Simulation summary

Task: estimate the SevenNet-l3i5 (machine-learned potential) result for neutral $\mathrm{V_{Sn}}$ in titanium tin selenide TiSnSe$_{4}$ in P$\bar{3}$m1, #164 (24 atoms per supercell, pure elements as reference) (remark: doubtful: it includes the strain energy of another functional's geometry).
Answer: defect formation energy 2.16 eV